Q: What does DFT-PBE give for K2TiF6 [P-3m1, no. 164]?
A: The isotropic shear modulus μ (Hill approximation) is 12.33 GPa, the E_VRH is 32.18 GPa, the elastic modulus C11 is 52.09 GPa, the elastic modulus C12 is 19.37 GPa, the elastic modulus C13 is 14.40 GPa and the elastic modulus C33 is 48.26 GPa.